With transition-state theory on r²SCAN+rVV10, we obtain for Mo(CO)6 adsorbed on a full inhibitor layer of (dimethylamino)trimethylsilane (bound by SiMe3(NMe2) + H* → SiC3H9* + C2H7N; 2.8 per nm²), less one molecule per cell, on amorphous SiO2 with 4.1 OH per 100 Å² of surface (1.45 nm² cell) (remark: not checked against measurements; one patch of a glass that a learned potential made; the slab has a lower form; with estimated vibrations) an Arrhenius Ea for molecular desorption at 250 °C of 0.49 eV, a log10(A_des / s⁻¹) for molecular desorption at 250 °C of 16.4, a log10(k_des/s⁻¹) for molecular desorption at 150 °C of 10.6, a log10(k_des/s⁻¹) for molecular desorption at 250 °C of 11.7 and a log10(k_des/s⁻¹) for molecular desorption at 350 °C of 12.4.